DFT results

When InGaSe2 (P3m1) is calculated with r²SCAN+D3(BJ), the lattice constant a is 3.880 Å, the lattice constant c is 16.52 Å, the density is 5.282 g/cm³, the mean distance to the nearest neighbour is 2.555 Å and the mean spacing of the layers is 8.259 Å.